At the scalar-relativistic PBE0 level, an isolated system of one neutral gallium atom and one neutral strontium atom (head-on approach along the lowest potential curve found, at the stated c.m. energy) (remark: not checked against measurements) shows a r_min at 1000 eV of 0.610 angstrom and a r_min at 3000 eV of 0.4256 angstrom.

At the r2SCAN level, the (010) 180° domain wall in orthorhombic Pca21 HfO2 (with the tetragonal pattern reversed and the polar layers in register, which is locally Pbca, strained across the polar axis by 0% along a and -3% along b) (remark: not checked against measurements) shows a wall polarization change ΔP, with oxygen crossing the cation layer of 135.4 μC/cm2.

At the RPBE//rev-vdW-DF2 level, SiHI2 adsorbed on Si-terminated CoSi2(111) precovered with 4.0 (Cp) per nm² (1.49 nm² cell) (remark: the same calculation in rev-vdW-DF2 missed its lab check on clean surfaces; the layer rearranges into a higher form than its reference, and a lower one may exist; an adsorbed state may be short-lived; the clean surface's cell may differ in width) shows an adsorption energy relative to that on the clean surface (positive = destabilized) of 2.47 eV.

According to CCSD(T)//ωB97X-D3(BJ), dissociative ionization of gaseous WO(OH) by electron impact to give WO + OH⁺ + 2 e⁻ (remark: not checked against measurements; a ground state's spin is unsure) has a 0 K thermochemical threshold energy of 17.66 eV.

At the B2GP-PLYP-D3(BJ)//ωB97X-D3(BJ) level, the gas-phase electron-impact dissociative ionization ZrFCl2 + e⁻ → F⁺ + ZrCl2 + 2e⁻ (remark: not checked against measurements) shows a 0 K thermochemical threshold energy of 24.18 eV.

According to r2SCAN, an O atom (neighbours Ga at 1.77 Å (which has 4 O), Zn at 1.94 Å (4 O), In at 2.15 Å (5 O); 1.8 Å from the defect) at an O vacancy (charge +2; the missing O was bonded to 1 In, 1 Ga and 1 Zn; nearest metals Ga at 2.2 Å, In at 2.3 Å, Zn at 2.3 Å, Zn at 2.7 Å and Zn at 3.2 Å) in a-InGaZnO4 (cooling rate 3 K/ps) (remark: not checked against measurements; a learned potential made the glass; without the cell's charged background, about 0.2 eV higher per unit of positive charge; with the core hole its sign may differ) has an O 1s BE shift (initial state only) vs. mean O BE of the defect-free film of 0.38 eV and a defect-induced initial-state shift in the O 1s binding energy of the same atom of 0.56 eV.

According to transition-state theory on optB88-vdW//r²SCAN+rVV10, bis(ethylcyclopentadienyl)ruthenium adsorbed on a full inhibitor layer of trichloro(propyl)silane (bound by Si(nPr)Cl3 + H* → SiC3H7Cl2* + HCl; 2.6 per nm²), less one molecule per cell, on amorphous Si3N4 film surface with NH2 and NH site densities of 4.3 and 4.3 nm⁻², respectively (1.16 nm² periodic slab, gas held at 10 Pa) (remark: not checked against measurements; one patch of a glass that a learned potential made; the slab has a lower form; with estimated vibrations) has a log10 of the equilibrium fractional coverage by the intact molecule at 250 °C, ignoring reactions of -5.6.

According to ωB97M-V/C-PCM//B3LYP-D4, the aqueous cleavage of the Si-F bond of Si(OSiH3)3-F (a cluster model of fluorinated SiO2) by HO2⁻ (keeping its O-O bond) (with 3 extra explicit water molecules and 1 M etchant, via an associative route) (remark: this method missed its lab check) has a ΔG‡(25 °C, largest rise from reactants or any earlier minimum) of 33.3 kJ/mol and a log10 of the per-bond transition state theory rate in s⁻¹ at 25 °C in 1 M etchant of 7.0.